First-principles data

Calculations on PbTiO2S (P4/mmm) with vdW-DF-cx yield a volume of 15.2 Å³ per atom. Calculations on YScAlN3 (Imm2) with BLYP yield a volume of 12.1 Å³ per atom.